{"formula": "tetragonal Os2Al3", "sg": "I4/mmm", "xc": "DFT (r2SCAN)", "ρ × λ (worst axis) [×10⁻¹⁶ Ω m²]": 40.7}
{"formula": "tetragonal Sc2MgFe", "sg": "P4/mmm", "xc": "DFT (r2SCAN)", "ρ × λ (worst axis) [×10⁻¹⁶ Ω m²]": 22.2, "spin polarization P of the electric current [%]": 60}
{"formula": "orthorhombic Sc4PtGaO", "sg": "Cmcm", "xc": "DFT (r2SCAN)", "ρ × λ (worst axis) [×10⁻¹⁶ Ω m²]": 96.9}
{"formula": "orthorhombic Y2Pd3Ga5", "sg": "Ibam", "xc": "DFT (r2SCAN)", "ρ × λ (worst axis) [×10⁻¹⁶ Ω m²]": 29.8}
{"formula": "NiPd2AuAl4", "sg": "R-3m", "xc": "DFT (r2SCAN)", "ρ × λ (worst axis) [×10⁻¹⁶ Ω m²]": 10.2}
{"formula": "tetragonal La8GeP5", "sg": "I-4", "xc": "r2SCAN+rVV10", "ρ × λ (worst axis) [×10⁻¹⁶ Ω m²]": 27.8, "spin polarization P of the electric current [%]": -3}
{"formula": "monoclinic Pd4Au3Al2", "sg": "C2/m", "xc": "DFT (r2SCAN)", "ρ × λ (worst axis) [×10⁻¹⁶ Ω m²]": 19.7}
{"formula": "tetragonal CrPd14Bi", "sg": "P4/mmm", "xc": "DFT (r2SCAN)", "ρ × λ (worst axis) [×10⁻¹⁶ Ω m²]": 12.1, "spin polarization P of the electric current [%]": -2}
{"formula": "Ti3Ta2B6", "sg": "Cmmm", "xc": "DFT (r2SCAN)", "ρ × λ (worst axis) [×10⁻¹⁶ Ω m²]": 25.5}
{"formula": "orthorhombic CeNiGa2", "sg": "Cmmm", "xc": "DFT (r2SCAN)", "ρ × λ (worst axis) [×10⁻¹⁶ Ω m²]": 46.5}
{"formula": "tetragonal Ba2In2Sn5", "sg": "P4/mmm", "xc": "DFT (r2SCAN)", "ρ × λ (worst axis) [×10⁻¹⁶ Ω m²]": 21.9}
{"formula": "monoclinic IrAuIn3", "sg": "P2", "xc": "DFT (r2SCAN)", "ρ × λ (worst axis) [×10⁻¹⁶ Ω m²]": 34.1}